Formula  Symmetry  Functional  Result
Nb3AsTe3  P63/m  DFT-r2SCAN  stiffness coefficient c11 122 GPa; stiffness coefficient c12 39.1 GPa; stiffness coefficient c13 49.3 GPa; stiffness coefficient c33 128 GPa; stiffness coefficient c44 62.6 GPa
LiCmF4  I41/a  r2SCAN shifted to the HSE06 gap  long-wavelength refractive index 1.53; electronic contribution to the dielectric constant 2.34; real refractive index (589 nm) 1.54; Δn (long-wavelength limit) 0.016; birefringence value (Δn) at λ = 589 nm 0.017; Abbe coefficient 100
Li2HfAl9  P4/mmm  DFT-r2SCAN  5d-projected electron count per Hf site in the occupied bands 3.6; Hf 5d-band center vs. EF (occupied states) -2.70 eV; 3p-projected electron count per Al site in the occupied bands 2.2; Al 3p-band center vs. EF (occupied states) -3.81 eV
BaGd2PdO5  P4/mbm  DFT-r2SCAN  magnetic moment 0.0 Bohr magnetons per atom
ScCo2CP  Cmcm  DFT-r2SCAN  3d-projected electron count per Sc site in the occupied bands 1.9; 3d-projected electron count per Co site in the occupied bands 7.9; Co 3d-band center vs. EF (occupied states) -2.76 eV; 2p-projected electron count per C site in the occupied bands 3.3; C 2p-band center vs. EF (occupied states) -4.55 eV; 3p-projected electron count per P site in the occupied bands 3.7
BaZnS2  Pnma  r2SCAN+rVV10 shifted to the HSE06 gap  refractive index na at 589 nm 2.28; index of refraction for b-polarized light (589 nm) 2.32; index of refraction for c-polarized light (589 nm) 2.27
batisite (Na2BaTi2Si4O14)  Ima2  DFT-r2SCAN  effective electron mass in the a direction 8.2 m₀; conduction-band effective mass along b 25 m₀
Ca2Pd3AuAl4  P-4m2  DFT-r2SCAN  mean Ca Bader volume 14.1 Å³; mean Pd Bader volume 31.6 Å³; mean Au Bader volume 29.9 Å³; mean Al Bader volume 10.0 Å³